DFT results

compound & functional & density of states within about 0.4 eV of the Fermi level [states/eV per atom] \\
\hline
AlB2-type ScB2 & r2SCAN & 0.273 \\